First-principles data

MgZnSSe in R3m, (11-20) surface plane, 8.0 Å thick layer
functional: vdW-DF-cx
remark: doubtful: it includes the strain energy of another functional's geometry
E_surf: 0.66 J/m^2